| Compound | Space group | System | Theory | Result |
|---|---|---|---|---|
| Mg₂HgZn₅Se₈ | P3m1, #156 | +1.5% uniaxial deformation along [112̄0] | SevenNet-0 (machine-learned potential) | total energy per atom referenced to zero strain 0.849 meV per atom; stress along the uniaxial loading direction (positive for tension) 0.720 GPa |
| Cs₂ZrBr₅I | I4mm, #107 | biaxially strained by +1.6% in the (100) plane | SevenNet-l3i5 (machine-learned potential) | total energy per atom referenced to zero strain 1.003 meV per atom; ⟨σ∥⟩ (tension positive) 0.239 GPa |
| TiNi₂ | Cmcm, #63 | +1% uniaxial deformation along [010] | r2SCAN+rVV10 | total energy per atom referenced to zero strain 0.583 meV per atom; stress along the uniaxial loading direction (positive for tension) 1.671 GPa |
| tantalum arsenide | I4₁md, #109 | +0.5% uniaxial deformation along [001] | r2SCAN+SOC | total energy per atom referenced to zero strain 0.246 meV per atom; stress along the uniaxial loading direction (positive for tension) 0.944 GPa |